Computed values

Task: estimate the r2SCAN with HSE06 band edges result for FeGe/Ge(111).
Answer: electron barrier 0.55 eV and hole barrier 0.11 eV

Task: estimate the r2SCAN+rVV10 result for a film of ε-ZnO2H2(001) on cubic Lu2Ti2O7(100).
Answer: work of separation 1.11 J/m², shortest distance across 1.99 Å and interface dipole 0.52 eV

Task: estimate the r2SCAN+rVV10 with HSE06 band edges result for 1L α-In2Se3 (octahedral In down) supported on TaC(100) (remark: the sheet didn't stay whole; this method failed a lab check: a barrier's change between two contacts, against spectra).
Answer: electron barrier -0.452 eV and hole barrier 1.99 eV

Q: What does HSE06 + spin-orbit coupling give for an AlGaSb (Al fraction 0.0625)/InAs heterostructure, strained to InP0.5625Sb0.4375 (001)?
A: The electron barrier from the first layer into the second is -0.854 eV, the hole barrier from the first layer into the second is 0.502 eV, the calculated first layer's gap is 0.526 eV and the calculated second layer's gap is 0.173 eV.

Q: What does r2SCAN+rVV10 give for a film of tetragonal KAgO(101) on monoclinic ScAl3N4(010) [wurtzite (11-20)]?
A: The work of separation is 1.15 J/m², the shortest distance across is 1.76 Å and the interface dipole is -2.53 eV.

Task: estimate the r2SCAN+rVV10 result for a film of β-BaB2O4(11-20) on cubic SrCl2(111).
Answer: work of separation 0.60 J/m², shortest distance across 2.42 Å and interface dipole -1.69 eV

Q: What does HSE06 + spin-orbit coupling give for Hg0.5Zn0.5S0.0625Se0.9375/Zn0.375Mg0.625Se on InP(001)?
A: The electron barrier from the first layer into the second is 1.296 eV, the hole barrier from the first layer into the second is 0.737 eV, the calculated first layer's gap is 0.876 eV and the calculated second layer's gap is 2.909 eV.

Q: What does r2SCAN+rVV10 with HSE06 band edges give for β-Zr2N2S(0001) deposited on monoclinic As2Te3(001)?
A: The valence offset (film less substrate) is -0.93 eV and the conduction offset (film less substrate) is -0.17 eV.

Task: estimate the r2SCAN meta-GGA result for Ga_Si substitutional defect at the Ti3SiC2(0001)//4H-SiC(0001) interface (3.05×10¹⁴ per cm²) (remark: a lone dopant may differ; an idealized interface; this method failed its lab check on Si and Ge).
Answer: shift of the electron barrier (doped less clean) 0.30 eV

Q: What does r2SCAN+rVV10 give for a film of orthorhombic SrCaSn(100) on cubic ZnS(110)?
A: The work of separation is 0.82 J/m², the shortest distance across is 2.69 Å and the interface dipole is -1.91 eV.

Q: What does r2SCAN+rVV10 with HSE06 band edges give for hexagonal AgCoO2(0001) deposited on hexagonal BN(0001)?
A: The valence offset (film less substrate) is 2.83 eV and the conduction offset (film less substrate) is 0.11 eV.

Task: estimate the HSE06 + spin-orbit coupling result for a SiGe (Ge fraction 0.59375)/SiGe (Ge fraction 0.03125) heterostructure, strained to Si0.25Ge0.75 (001).
Answer: electron barrier from the first layer into the second -0.505 eV, hole barrier from the first layer into the second 0.275 eV, calculated first layer's gap 0.860 eV and calculated second layer's gap 0.629 eV

Task: estimate the r2SCAN meta-GGA result for B_Si substitutional defect at the Si(111)-SiO2 interface, graded-interface model (1.95×10¹⁴ per cm²) (remark: a nearly equal site gives another shift; energies inside the insulator are largely the cost of charging the slab; an idealized interface; this method failed its lab check).
Answer: energy relative to the main interface site (in place of O, in the interior of SiO2) 2.43 eV

Q: What does r2SCAN+rVV10 with HSE06 band edges give for Fm-3m Co(110) on F-43m YNiSb(110) (remark: this method failed a lab check: a barrier's change between two metals on one substrate)?
A: The electron barrier is 0.12 eV and the hole barrier is 0.28 eV.

Task: estimate the r2SCAN+rVV10 result for a film of fluorite CaF2(111) on tetragonal TeO2(110).
Answer: work of separation 0.39 J/m², shortest distance across 2.33 Å and interface dipole 0.09 eV

Q: What does HSE06 with r2SCAN's spin-orbit shift give for 1L-WTeS/1L-WS2?
A: The calculated lower sheet's gap is 2.044 eV and the calculated upper sheet's gap is 1.649 eV.